Simulation summary

With LAK on r²SCAN geometries, we obtain for a Zn atom (bonded to 5 O; 3.58 Å from the defect) at interstitial H (charge -1; as a hydroxyl; nearest metals Zn at 2.5 Å, Zn at 2.5 Å, Ga at 2.7 Å, In at 2.9 Å and Ga at 3.0 Å) in a-InGaZnO₄ (remark: such values missed their lab check; a learned potential made the glass; it may ionize in a larger cell; metals trap two of the electrons, and in HSE06 such forms are almost never as stable as charge +1) a ⁶⁷Zn quadrupole coupling constant (C_Q) of 28.6 MHz.